Si (silicon) [Fd-3m, #227], Si-site Pd impurity at the 30-degree Shockley partial dislocation, Burgers vector 1/6⟨112⟩, line along ⟨110⟩, glide plane (111), core structure: glide set, with its core atoms paired along the line, one defect per 15.4 Å of line by r2SCAN => distance from Pd to its nearest atom (in the bulk, charge 0) 2.34 Å, Löwdin charge of Pd (in the bulk, charge 0) 0.38 e, relaxation volume (in the bulk, charge 0) -2.1 Å³